Ru(0001), with a quarter layer of O in hcp hollows (2×2), C atom (in C2H5; bonded to 2 H and C, and to 2 Ru of the surface) of reacted RuCpEt(CO)2 (split into C7H5O2Ru (on Ru) and C2H5 (on Ru)), coverage 0.99 per nm² | RPBE ΔSCF on r2SCAN+rVV10 geometries (remark: not checked against measurements; other products may be lower) | core-level C 1s binding-energy shift (relative to C bonded to 2 H, C and Ru in gaseous RuCpEt(CO)2, after adding the adsorbate-free surface's work function): -0.64 eV
α-cristobalite SiO2(101) slab with single (Q3) silanols at a coverage of 4.9 nm⁻², C atom (in C8H8O2Ru; bonded to 2 H and 2 C; one of 2 alike) of the adsorbed product of the step Ru(chd)(CO)3 → Ru(chd)(CO)2* + CO (chd = 1,3-cyclohexadiene), coverage 0.61 per nm² | r2SCAN ΔSCF on r2SCAN+rVV10 geometries (remark: not checked against measurements; the product may have lower forms) | core-level C 1s binding-energy shift (relative to C bonded to 2 H and 2 C in gaseous Ru(chd)(CO)3): -0.56 eV | initial-state part of the C 1s shift (relative to C bonded to 2 H and 2 C in gaseous Ru(chd)(CO)3): -0.04 eV | final-state (screening) part of the C 1s shift (relative to C bonded to 2 H and 2 C in gaseous Ru(chd)(CO)3): -0.52 eV